First-principles data

tetragonal GeBi<sub>2</sub>S<sub>4</sub> (space group I-4m2, no. 119) by SevenNet-l3i5 (machine-learned potential) -> formation energy per atom -0.2 eV/atom
Fe7Ni2 (space group P-3m1) by r2SCAN -> formation energy per atom 0.0 eV/atom
triclinic C<sub>10</sub>CdMn<sub>2</sub>O<sub>10</sub> (space group P-1, no. 2) by r2SCAN+rVV10 -> formation energy per atom -0.8 eV/atom
tetragonal Sn<sub>2</sub>Co<sub>4</sub>MnTi (space group P4/nmm, no. 129) by PBEsol -> formation energy per atom -0.3 eV/atom
monoclinic AgI<sub>4</sub> (space group C2/m, no. 12) by r2SCAN+D3(BJ) -> formation energy per atom -0.3 eV/atom
orthorhombic Al<sub>2</sub>Co<sub>5</sub>Ir (space group Amm2, no. 38) by r2SCAN -> formation energy per atom -0.2 eV/atom
hexagonal InSr (space group P6<sub>3</sub>/mmc, no. 194) by LDA (remark: doubtful: it includes the strain energy of another functional's geometry) -> formation energy per atom -0.3 eV/atom
orthorhombic Ni<sub>2</sub>PdCo<sub>3</sub>Fe<sub>2</sub> (space group Cmmm, no. 65) by PET-OMat-S (machine-learned potential) -> formation energy per atom 0.0 eV/atom
trigonal Ga<sub>2</sub>AlAg<sub>3</sub>S<sub>6</sub> (space group P31m, no. 157), P31m-ordered, unlike-pair fraction 33% by HSE06 -> formation energy per atom -0.6 eV/atom
ZrNi2Cu3 (space group P6/mmm) by vdW-DF2 -> formation energy per atom -0.2 eV/atom
YbPd3B2 (space group P6/mmm) by r2SCAN (remark: doubtful: two programs disagree under PBEsol) -> formation energy per atom -0.5 eV/atom
tetragonal GaIn<sub>4</sub>Sb<sub>5</sub> (space group I-4, no. 82) by PBEsol -> formation energy per atom -0.1 eV/atom
tetragonal CoRu<sub>3</sub>NbTi<sub>3</sub> (space group P4mm, no. 99) by PBEsol -> formation energy per atom -0.5 eV/atom
cubic RuKCs<sub>2</sub>C<sub>6</sub>N<sub>6</sub> (space group Fm-3m, no. 225) by PBEsol -> formation energy per atom -0.1 eV/atom
Ca4PbO5 (space group I4) by SevenNet-0 (machine-learned potential) -> formation energy per atom -2.5 eV/atom
trigonal Cu<sub>3</sub>V<sub>2</sub>Ti<sub>2</sub> (space group P3m1, no. 156) by r2SCAN -> formation energy per atom 0.0 eV/atom
rhombohedral MoLa<sub>6</sub>O<sub>12</sub> (space group R-3, no. 148) by LDA (remark: doubtful: it includes the strain energy of another functional's geometry) -> formation energy per atom -3.4 eV/atom
trigonal Sn<sub>3</sub>VS<sub>4</sub>Te<sub>4</sub> (space group P3m1, no. 156) by r2SCAN+rVV10 -> formation energy per atom -0.4 eV/atom
cubic Cr<sub>4</sub>TaTi (space group F-43m, no. 216) by WC (remark: doubtful: it includes the strain energy of another functional's geometry) -> formation energy per atom -0.1 eV/atom
hexagonal GaNiTi<sub>4</sub>N<sub>2</sub> (space group P-6m2, no. 187) by RPA@r2SCAN -> formation energy per atom -1.1 eV/atom
hexagonal In<sub>2</sub>BiYO<sub>6</sub> (space group P-6m2, no. 187) by r2SCAN -> formation energy per atom -2.2 eV/atom
orthorhombic Pt<sub>3</sub>Pd<sub>3</sub>V<sub>2</sub> (space group Fmmm, no. 69) by OFR2 -> formation energy per atom -0.4 eV/atom
Ba5In (space group P4/mmm) by PET-OMat-S (machine-learned potential) -> formation energy per atom -0.2 eV/atom
Pr2Hf2O5S2 (space group I4/mmm) by mBEEF (remark: doubtful: it includes the strain energy of another functional's geometry) -> formation energy per atom -3.5 eV/atom